Calculations on the etch step (*N)3Si(NH2) + HF(g) + NH3(g) → (*N)2SiF(NH2) + *NH + NH3(g) (HF breaking the Si-N back bond, with NH3 as the proton's relay) on a-Si3N4 with 4.3 NH2/nm² and 4.3 NH/nm² (Si center with Si-N distances of 1.72, 1.75, 1.77 and 1.77 Å before reaction, 1.77 Å bond cleaved, 1.16 nm² simulation cell) with HSE06-D3(BJ)//r²SCAN+rVV10 (remark: r2SCAN+rVV10 missed its lab check on barriers; a higher saddle may lie on the way; its edge-sharing tetrahedra may be unusually reactive; one patch of a glass that a learned potential made; one site of one small amorphous model; the barrier may be largely the molecule's release from another site; the surface is metastable, as it has a lower form) yield an E_a (from the adsorbed state) of 2.31 eV.

With rev-vdW-DF2//r²SCAN+rVV10, we obtain for the reaction O-AlMe(OiPr)* + O3 → O-AlMe(OCMe2-OOOH)* (oxidant's insertion; following O-H* + AlMe2(OiPr) → O-AlMe(OiPr)* + CH4; the grafted Al is bonded to one O and one OH of the surface) on hydroxylated α-Al2O3(0001), with 15.3 bridging OH per nm² (1.37 nm² cell) (remark: not checked against measurements; a barrierless path may exist; a higher saddle may lie on the way; a lower path may exist; a spin crossing wasn't calculated; an electron probably moves on adsorption; its electronic state is in doubt; one determinant describes ozone poorly; the surface has already gained unpaired spins) an E_a from the adsorbed state of 0.43 eV.

With RPBE//r²SCAN+rVV10, we obtain for the reaction SiH3Cl(g) → SiH3* + Cl* (dissociative adsorption; SiH3 goes to the Ge rest atom and Cl to the Ge adatom) at an adatom and the nearest rest atom (bare Ge and bare Ge) on clean Ge(111)-2×2 with adatoms (1.66 nm² cell) (remark: r2SCAN+rVV10 missed its lab check on barriers) an E_a from the adsorbed state of 0.44 eV, a relative energy of the transition state (zero = separated reactants) of 0.63 eV, an activation energy of the reverse reaction of 1.01 eV and a max(E_j − E_i) over all states i and later states j of the reaction path of 0.63 eV.

With r²SCAN+rVV10, we obtain for the reaction O-H* + InMe2(dmp) → O-InMe(dmp)* + CH4 (first ligand exchange; dmp = 3-dimethylaminopropyl) on hydroxylated (111) surface of bixbyite-type In2O3, bearing 3.4 bridging OH groups per square nanometre (1.78 nm² surface cell) (remark: this method missed its lab check on barriers; a higher saddle may lie on the way) an E_a from the adsorbed state of 0.75 eV, a relative energy of the transition state (zero = separated reactants) of -0.71 eV, an energy barrier of the reverse surface reaction, from adsorbed products of 1.20 eV and an overall reaction barrier, maximum energy rise from any state to a subsequent state, including product desorption of 0.75 eV.

With RPBE//r²SCAN+rVV10, we obtain for the etch step (*O)SiF3 + H2O(g) → *OH + SiF3(OH)(g) (H2O breaking the last Si-O back bond; once the site has reacted with 2 HF) on a-SiO2 surface at a coverage of 4.1 F nm⁻² (at the Si atom initially coordinated to three F at 1.56, 1.57 and 1.57 Å and one O at 1.60 Å, breaking the 1.60 Å bond, 1.45 nm² supercell) (remark: r2SCAN+rVV10 missed its lab check on barriers; one patch of a glass that a learned potential made; one site of one small amorphous model; the surface is metastable, as it has a lower form) an E_a (from the adsorbed state) of 1.58 eV, a transition state energy E_TS referenced to the free reactants of 1.20 eV and a backward activation energy E_a,b (adsorbed products as reference) of 1.14 eV.

Calculations on the etch step (*Si)3SiCl + Br(g) → (*Si)2SiBrCl + *Si• (Br• breaking the Si-Si back bond) on Si(111), with one Cl on each top Si atom (1.15 nm² cell) with rev-vdW-DF2//r²SCAN+rVV10 (remark: r2SCAN+rVV10 missed its lab check on barriers; semilocal DFT tends to lower or remove radicals' barriers) yield an E_a from the adsorbed state of 0.81 eV and an activation energy of the reverse reaction of 0.22 eV.

Calculations on the reaction Hf-O + CH3OH → Hf-OCH3 + H-O of one molecule with one Hf-O bond in a-HfSiO4 (single site chosen for low TS energy, bond length: 2 Å, attacked Hf coordination: 6 O, leaving O coordination: 1 Si + 1 Hf, bond angle at that O: 164°) with r²SCAN on r²SCAN+rVV10 geometries (remark: barely checked against measurements; a learned potential made the glass; other bonds change too; probably about 0.2 eV too low, to judge by coupled cluster on molecules; the search is unsure in glasses with a metal; includes the molecule's move from another atom, where it may react more easily) yield an E_TS − E(lowest state of the molecule beside the bond) of 0.36 eV.

Calculations on the etch step (*Si)GeCl3 + *Si-Cl → *Si-*Si + GeCl4(g), where the two that stay were already bonded before the step (GeCl4 leaving, with a neighbour's Cl; once the site has reacted with 2 HCl) on (100)-oriented Si0.5Ge0.5 with a 2×1 surface whose dimer atoms each carry one Cl (at the Ge atom initially coordinated to three Cl at 2.15, 2.16 and 2.16 Å and one Si at 2.45 Å, breaking the 2.45 Å bond, 1.22 nm² supercell) with r²SCAN+rVV10 (remark: this method missed its lab check on barriers; a higher saddle may lie on the way; includes the strain of a crowded layer; one random arrangement of the alloy; the saddle covers only part of the step) yield a forward barrier height ΔE‡ of 1.55 eV and an effective barrier (largest energy rise from an earlier to a later state along the pathway, including desorption) of 1.69 eV.

Calculations on the reaction O-Zr(C5H5)(NMe2)2* → O-ZrH(C5H5)(NMe2)* + MeN=CH2 (β-hydride elimination; following O-H* + ZrCp(NMe2)3 → O-Zr(C5H5)(NMe2)2* + HNMe2; the grafted Zr is bonded to two O of the surface) on hydroxylated monoclinic ZrO2(-111) with 4.5 bridging OH/nm² (1.33 nm² surface cell) with r²SCAN+rVV10 (remark: not checked against measurements; a lower path may exist; the saddle may be that of another motion) yield an E_act of 2.30 eV and an energy barrier of the reverse surface reaction, from adsorbed products of 1.33 eV.

Calculations on the etch step *GaCl2 + *N + HF(g) + HF(g) → *GaCl2-F + *N-H + HF(g), where F is shared with Ga and Ga (HF splitting its H-F bond over GaCl2 and N, with a second HF as the proton's relay) on GaN(0001) with Cl:Ga(top) = 3:4 (1.05 nm² surface cell) with RPBE//r²SCAN+rVV10 (remark: not checked against measurements; a higher saddle may lie on the way; other bonds change too; the polar slab has an unscreened field; the saddle covers only a later part of the step) yield an E_a from the adsorbed state of 1.96 eV, an apparent activation barrier relative to the separated reactants of 2.25 eV and an overall activation energy with desorption included, taken as the largest climb from any state to a later one of 2.25 eV.

Calculations on the reaction Cl* + H* → HCl(g) (recombinative desorption) at two bonded surface atoms (In-Cl and N-H) on otherwise clean InN(11-20) surface (1.40 nm² surface cell) with r²SCAN+rVV10 (remark: this method missed its lab check on barriers; no saddle was found) yield an E_act of 2.70 eV.

Calculations on the etch step XeF2(g) → F (on 1 C) + XeF (on 1 C) (XeF2 breaking its Xe-F bond) on bare diamond(100) surface in its (2×1) symmetric-dimer reconstruction (1.01 nm² surface cell) with rev-vdW-DF2//r²SCAN+rVV10 (remark: not checked against measurements; its electronic state is in doubt; r2SCAN+rVV10's magnetism here may be an artefact) yield an E_a (from the adsorbed state) of 0.05 eV, a transition state energy E_TS referenced to the free reactants of -0.28 eV, a reverse barrier height of 1.95 eV and an overall forward barrier (maximum energy rise between any two states in reaction order) of 0.05 eV.

Calculations on the ligand transfer F* + HCOOH → HCOO* + HF, which hands HCOO to a top Zn atom (originally bonded to 5 F) on ZnF2(110) (1.65 nm² surface cell) with ωB97M-V//r²SCAN+rVV10 (remark: r2SCAN+rVV10 missed its lab check on barriers) yield an E_a from the adsorbed state of 0.89 eV, an apparent activation barrier relative to the separated reactants of -0.45 eV and a transition-state energy relative to the adsorbed products of 0.35 eV.

With r²SCAN+rVV10, we obtain for the reaction Al(CH3)3(g) → Al(CH3)2* + CH3* (dissociative adsorption; Al(CH3)2 goes to the Sb atom and CH3 to the Al atom) at two bonded surface atoms (bare Al and bare Sb) on clean AlSb (110) facet (1.61 nm² surface cell) (remark: this method missed its lab check on barriers) an E_a from the adsorbed state of 0.17 eV, a relative energy of the transition state (zero = separated reactants) of -1.04 eV and an activation energy of the reverse reaction of 0.33 eV.

Calculations on the ligand transfer F* + Si(CH3)4 → CH3* + SiF(CH3)3, which hands CH3 to a top Sn atom (originally bonded to 5 O and 1 F) on rutile-structured SnO2(110) after surface fluorination to 9.3 F/nm² (1.29 nm² surface cell) with r²SCAN+rVV10 (remark: this method missed its lab check on barriers; a higher saddle may lie on the way; a lower path may exist; sensitive to the slab's thickness) yield an E_a from the adsorbed state of 1.25 eV, an apparent activation barrier relative to the separated reactants of 0.74 eV and a transition-state energy relative to the adsorbed products of 1.52 eV.

Calculations on the etch step (*Si)3CH + HF(g) → (*Si)3CF + H2(g) (HF replacing H) on 4H-SiC(000-1) with a single hydrogen atom chemisorbed on each first-layer C atom (0.98 nm² surface cell) with RPBE//r²SCAN+rVV10 (remark: r2SCAN+rVV10 missed its lab check on barriers; on the hexagonally stacked one of this polytype's two terraces) yield an E_a (from the adsorbed state) of 3.94 eV, a transition state energy E_TS referenced to the free reactants of 3.97 eV and a backward activation energy E_a,b (adsorbed products as reference) of 2.52 eV.

Calculations on the reaction Ge-Ge + CH3OH → Ge-OCH3 + H-Ge of one molecule with one Ge-Ge bond in amorphous GeSe (mean over 3 typical bonds) with PBE0-D3(BJ) on r²SCAN+rVV10 geometries (remark: barely checked against measurements; a learned potential made the glass; probably about 0.2 eV too low, to judge by coupled cluster on molecules; many such bonds gave no path; at some sites the attacked bond doesn't fully break) yield an E_TS − E(lowest state of the molecule beside the bond) of 2.12 eV.

Calculations on the etch step *RuF3 + *F → RuF4(g) (the Ru is an adatom, and takes F from the terrace) on RuAl(110) with 9.0 F per nm² on its terrace (1.00 nm² cell) with r²SCAN+rVV10 (remark: not checked against measurements; a structure isn't fully relaxed; includes a rearrangement of the surface; its electronic state is in doubt; other bonds change too; r2SCAN+rVV10's magnetism here may be an artefact; the saddle may be that of another motion) yield a reaction barrier with respect to the path's starting point of 1.66 eV.

Calculations on the reaction PH3(g) → PH2* + H* (dissociative adsorption; PH2 goes to the Al rest atom and H to the Al adatom) at an adatom and the nearest rest atom (bare Al and bare Al) on clean AlN(0001)-2×2 with Al adatoms (1.00 nm² cell) with HSE06-D3(BJ)//r²SCAN+rVV10 (remark: r2SCAN+rVV10 missed its lab check on barriers; a lower path may exist; one fragment hasn't reached its own site) yield an activation energy E_a measured from the adsorbed state of 0.73 eV and a transition state energy E_TS referenced to the non-interacting reactants of -0.91 eV.

With r²SCAN+rVV10, we obtain for the etch step CH3Cl(g) → CH3 (on 1 Ir) + Cl (on 3 Ir) (CH3Cl breaking its C-Cl bond) on clean Ir(111) (1.02 nm² surface cell) (remark: not checked against measurements; a lower path may exist) an E_a from the adsorbed state of 1.27 eV, an apparent activation barrier relative to the separated reactants of 0.58 eV, an activation energy of the reverse reaction of 2.23 eV and a largest cumulative energy rise between any state and a later one on the reaction pathway of 1.27 eV.